Calculated properties

Compound & Symmetry & Case & Functional & Magnetization M [Bohr magnetons per atom] \\
\hline
cubic Y$_{2}$FeGa$_{6}$ intermetallic & Fm$\bar{3}$m & (111) facet, 4.9 Å film & DFT (r2SCAN) & 0.24 \\